First-principles data

At the mBEEF level, AgNi3Cu3Al (R3m) shows a calculated band gap Eg of 0.0 eV.
At the PET-OMat-S (machine-learned potential) level, V₂GaS₄ (I4₁/amd) (uniaxially strained by +2% along [110]) shows a strain energy per atom of 2.028 meV per atom and a uniaxial normal stress (compression negative) of 1.796 GPa.
According to MS-PBEl, FeCo6Ge (P-6m2) has a total magnetic moment per atom of 1.4 Bohr magnetons per atom.
At the r2SCAN meta-GGA level, Na5AuCl4 (C2/m) shows a formation energy of -1.7 eV per atom.
According to EV93, Mg2MnCdSeTe3 (Pm) (on the lattice of Mg2CdHgSeTe3) has a total magnetic moment per atom of 0.6 Bohr magnetons per atom.
At the HISS level, Ba2Li6In (P-3m1) (+3% uniaxial strain along [0001], other dimensions held) shows a calculated band gap Eg of 0.0 eV.
At the DFT (PBEsol) level, Ta₂O₅ (Pmmn) (uniaxially strained by +1% along [100]) shows a largest Ta–ligand distance in the first coordination shell of 2.185 Å and a mean transverse strain ε_trans of -0.285 %.
At the DFT (PBEsol) level, SmAg₂Ge₂ (I4/mmm) shows a formation energy of -0.4 eV per atom.